Computed values

trigonal Hg3ZnS3Se in P3m1, no. 156 was studied in PBEsol (remark: without LO-TO splitting), where its highest zone-center phonon equals 314 cm⁻¹. trigonal Hf2SnS2Se4 in P3m1, no. 156 (+3% biaxial strain in (0001), no Poisson relaxation) was studied in r2SCAN+D3(BJ) (remark: without LO-TO splitting), where its highest zone-center phonon equals 310 cm⁻¹.